Within DD-PBE0 on HSE06 geometries, O on N's site next to S on N's site in BN [F-43m] (charge +1, spin 1/2, about Cs symmetry, nucleus: B with 4 N at 1.55 to 1.58 Å, 2.3 Å from the atom with the most spin, mean of 2 alike) (remark: this charge is never the stable one) is found to have an isotropic ¹¹B hyperfine coupling a of 13.3 MHz, an axial ¹¹B hyperfine coupling b (A∥ = a + 2b) of -0.96 MHz, a quadrupole coupling eQVzz/h of ¹¹B of -0.36 MHz and a net spin on the atom (in its Voronoi cell) of 0.024 electrons.